r2SCAN meta-GGA predicts that Hg8S5Te3 in P3m1 (remark: without LO-TO splitting) has a highest phonon wavenumber at q = 0 (without LO–TO splitting) of 269 cm-1.
PET-OMat-S (machine-learned potential) gives TiFeMo in No. 74 (remark: without LO-TO splitting) a highest phonon wavenumber at q = 0 (without LO–TO splitting) of 351 cm-1.